Calculated properties

With r2SCAN meta-GGA, we obtain for Sr5NbN5 (space group Pbcm) a r²SCAN energy gap without spin-orbit interaction of 1.52 eV.
With r2SCAN meta-GGA, we obtain for CaIrGa3 (space group I4mm) a density of states at the Fermi level of 0.46 per eV per atom.
Calculations on PbCd3(CO3)4 (space group R32) with r²SCAN + SOC yield a hole-band spin splitting of 0.00 meV, a magnitude of the conduction-band spin splitting of 88 meV and a conduction-band spin-splitting coefficient α of 0.28 eV Å.
Calculations on YHf (space group P-6m2) with r2SCAN meta-GGA yield an interband imaginary permittivity ε″ at 0.5 eV of 85, an interband imaginary permittivity ε″ at 0.75 eV of 29, an interband imaginary permittivity ε″ at 1 eV of 22, an interband imaginary permittivity ε″ at 1.25 eV of 21, an interband imaginary permittivity ε″ at 1.5 eV of 22 and an interband imaginary permittivity ε″ at 2 eV of 25.
Calculations on Sc3Au11 (space group Immm) with r2SCAN meta-GGA yield a density of states at the Fermi energy including spin-orbit interaction of 0.47 per eV per atom.
With r²SCAN+rVV10, we obtain for ZrBi2 (space group C2/m) a first-neighbor distance r(Zr–Bi) of 3.07 Å.
With r2SCAN meta-GGA, we obtain for Y2Ni2Sn3 (space group Cmcm) a Bader volume averaged over Y sites of 16.5 Å3, a Bader volume averaged over Ni sites of 15.9 Å3 and a Bader volume averaged over Sn sites of 27.8 Å3.
With r2SCAN meta-GGA, we obtain for BaMg4GeSi2 (space group P4/mmm) a shear elastic modulus of 47.0 GPa, a Young's modulus of 109 GPa, a Poisson coefficient of 0.16, a ρ_calc of 3.28 g cm⁻³, a hydrostatic bulk modulus of 54.5 GPa and a universal anisotropy factor AU of 0.03.
With r²SCAN+rVV10, we obtain for Na3BiO(OH)4·2H2O (space group P-1) a Bader volume averaged over Na sites of 7.9 Å3, a Bader volume averaged over Bi sites of 21.9 Å3, a Bader volume averaged over O sites of 16.9 Å3 and a Bader volume averaged over H sites of 2.1 Å3.
With r²SCAN+rVV10, we obtain for Rb3NpPu3Te8 (space group R-3m) a Bader volume averaged over Rb sites of 30.4 Å3, a Bader volume averaged over Np sites of 22.5 Å3, a Bader volume averaged over Pu sites of 23.5 Å3 and a Bader volume averaged over Te sites of 50.1 Å3.
Calculations on ScZr3 (space group Imm2) with r2SCAN meta-GGA yield a L* value of 83, a CIE a* of 0.00, a b* value of 2 and a CIELAB chroma C* of 2.
With r²SCAN+rVV10, we obtain for VTeSe4 (space group C2/m) an average volume per atom of 24.3 Å³/atom.
With r2SCAN meta-GGA, we obtain for TaNbFe (space group I4mm) a density of states at the Fermi level of 0.44 per eV per atom.
Calculations on Ag2CuSnSe3S (space group Cm) with r²SCAN+rVV10 yield a Drude plasma energy ħΩ_p of 2.26 eV, an RMS Fermi velocity of 2.86 ×10⁵ m/s, a ρλ of 29.1 ×10⁻¹⁶ Ω m², a min. plasma freq. of 2.14 eV, a maximum Drude plasma frequency of 2.40 eV and a resistivity–mean free path product along the best axis of 25.5 ×10⁻¹⁶ Ω m².
Calculations on CaNi2Rh3 (space group P6/mmm) with r2SCAN meta-GGA yield a hyperbolic window width of 0.00 eV and an avg. Im ε_inter for λ from 800 to 2500 nm of 56.
With r2SCAN meta-GGA, we obtain for ScHf2Sb (space group Cmcm) a 450 nm reflectance of 44 %, a 550 nm reflectance of 42 %, a 633 nm reflectance of 48 % and a 650 nm reflectance of 48 %.
With r²SCAN+rVV10, we obtain for CsKCeBr6 (space group P-31c) a first-neighbor distance r(Ce–Br) of 2.79 Å, a first-neighbor distance r(K–Br) of 3.27 Å and a first-neighbor distance r(Cs–Br) of 3.55 Å.
Calculations on Sc2Ni2Pd (space group P4/mbm) with r2SCAN meta-GGA yield a ρ × λ (worst axis) of 14.6 ×10⁻¹⁶ Ω m².
Calculations on Sc3IrPd2Al3 (space group P-62m) with r2SCAN meta-GGA yield a Fermi-level DOS projected onto Sc 3d orbitals (per eV per Sc atom) of 0.90, a Fermi-level DOS projected onto Ir 5d orbitals (per eV per Ir atom) of 0.26, a Fermi-level DOS projected onto Pd 4d orbitals (per eV per Pd atom) of 0.14 and a Fermi-level DOS projected onto Al 3p orbitals (per eV per Al atom) of 0.40.
Calculations on CsLiAm2O4 (space group Cmcm) with HSE06 hybrid DFT yield a computed minimum direct energy gap of 1.77 eV.
Calculations on Y2CoPd (space group P4/mmm) with r2SCAN meta-GGA yield a Fermi-level DOS projected onto Y 4d orbitals (per eV per Y atom) of 0.49, a Fermi-level DOS projected onto Co 3d orbitals (per eV per Co atom) of 0.20 and a Fermi-level DOS projected onto Pd 4d orbitals (per eV per Pd atom) of 0.10.
Calculations on Rb2Sc2In2O7 (space group P-31m) with r2SCAN meta-GGA yield an average volume per atom of 15.1 Å³/atom.
Calculations on LiFeBr3 (space group Ama2) with HSE06 hybrid DFT yield a largest unsigned sphere-projected magnetic moment among iron sites of 3.58 μ_B.
With r2SCAN meta-GGA, we obtain for Li2TaO3 (space group C2/m) a density of states effective mass for electrons of 3.1 m₀, an effective conduction band density of states (300 K) of 1.4e+20 cm^-3, a ΔE to next CB of 0.76 eV, an effective mass of a hole (m*h) of 1.9 m₀, a hole DOS effective mass of 2.3 m₀ and a NV (300 K) of 9e+19 cm^-3.
With HSE06 hybrid DFT, we obtain for KSrMnCl5 (space group C2/c) a computed energy band gap of 5.60 eV.
With r2SCAN meta-GGA, we obtain for La3Mg3IrAu2 (space group P-62m) a hyperbolic window width of 0.00 eV and an avg. Im ε_inter for λ from 800 to 2500 nm of 37.
With r2SCAN meta-GGA, we obtain for CaMg2Pt (space group Cmcm) a Drude plasma energy ħΩ_p of 4.98 eV, an RMS Fermi velocity of 6.28 ×10⁵ m/s, a ρλ of 13.5 ×10⁻¹⁶ Ω m², a min. plasma freq. of 4.29 eV, a maximum Drude plasma frequency of 5.85 eV and a resistivity–mean free path product along the best axis of 10.1 ×10⁻¹⁶ Ω m².
With r2SCAN meta-GGA, we obtain for CaLa2AlO (space group P4/mmm) a compression modulus of 65 GPa.
Calculations on LaYPd4Al2 (space group P-6m2) with r2SCAN meta-GGA (remark: metallic, and in good metals electrons carry most of the heat) yield an electron thermal conductivity ke at 300 K (WF law) of 41 W/(m K), a K/G of 2.80, a P-wave velocity VP of 4.45 km s⁻¹, a speed of sound (transverse waves) of 2.19 km s⁻¹, an average sound velocity of 2.46 km s⁻¹, a Debye temperature of 271 K and a theoretical minimum κL of 0.67 W/(m K).
With r2SCAN meta-GGA, we obtain for NaY2SbO6 (space group R3) an energy offset between the first and second valence bands of 0.02 eV.
Calculations on Ca4RuIr2 (space group C2/m) with r2SCAN meta-GGA yield a L* value of 73, a CIE a* of 0.00, a b* value of -2 and a CIELAB chroma C* of 3.
Calculations on CsRb2AgF6 (space group P21/c) with r2SCAN meta-GGA yield an EFG tensor eigenvalue Vzz for Cs of -6.75 ×10²¹ V/m², a Cs-site field-gradient asymmetry parameter of 0.45, a magnitude of CQ(Cs) of 0.560 MHz, a maximum cesium nuclear quadrupole resonance (NQR) frequency of 0.117 MHz, an EFG tensor eigenvalue Vzz for Rb of 3.41 ×10²¹ V/m² and a Rb-site field-gradient asymmetry parameter of 0.82.